Computed values

| crystal | space group | functional | magnetization M [μB per atom] |
|---|---|---|---|
| LaBiSc2O6 | Pmc21 | HSE06 | 0.0 |